Computed values

Formula & Symmetry & Method & Energy of formation [eV per atom] \\
\hline
monoclinic ordered In$_{1.5}$Al$_{0.5}$Se$_{3}$ & Cm, no. 8 & r2SCAN+D3(BJ) & -0.74 \\